[r2SCAN+SOC] WN (tungsten mononitride) in Pm-3m, #221, (110) face, 9.6 Å film: vacuum work function = 3.70 eV; vs experiment: WN (phase not stated): work function = 5 eV (capacitor top electrode material)
[r²SCAN] Sc3RuPt2 in P-3m1, (10-10) surface, 11.8 Å film: vacuum work function = 3.53 eV
[HSE] Sr2CuGa in R3m, (11-20) surface, 4.3 Å film: vacuum work function = 2.74 eV
[GGA-PBEsol] Mg5Bi, (10-10) film, about 8 Å thick ({11-20} on the underlying hexagonal axes): vacuum work function = 3.46 eV
[LDA] BaZnAlSi2 in I-4m2, (100) surface, 4.4 Å film: vacuum work function = 3.50 eV
[r²SCAN] (110)-oriented Co2GaAl surface in Fm-3m, #225, 8.0 Å film (remark: doubtful: the cells may be in different spin or electronic states, so their differences needn't come from the stated change): vacuum work function = 4.93 eV
[LDA] Y3Au2Ge4 in C2/m, (010) surface, 6.6 Å film: vacuum work function = 4.00 eV
[HSE] (110)-oriented La4Pd2Sn5 surface in C2/m, #12, 12.9 Å film: vacuum work function = 3.90 eV
[HSEsol] (10-10)-oriented Hf2Mn3Ga surface in P6_3/mmc, #194, 12.7 Å film: vacuum work function = 4.18 eV
[LDA] Pd2AuZn, (110) film, about 9 Å thick, with Ag for the outermost Au: vacuum work function = 4.89 eV
[HSE] FeSi (iron monosilicide) in Pm-3m, #221, (110) face, 9.7 Å film: vacuum work function = 4.87 eV
[GGA-PBEsol] Al2PAs in P-6m2, (11-20) surface, 10.9 Å film: vacuum work function = 5.55 eV
[SOGGA] Au5Ag in Cmmm, (010) surface, 12.4 Å film (remark: doubtful): vacuum work function = 5.01 eV
[TM] HfMoSn3Se10 in Cm, #8, sheet, 2 layers: vacuum work function = 5.52 eV
[MVS] (010)-oriented Si2CGe surface in C2/m, #12, 3.5 Å film: vacuum work function = 4.97 eV
[r²SCAN] (10-10)-oriented RhCu5 surface in R32, #155, 5.1 Å film: vacuum work function = 4.48 eV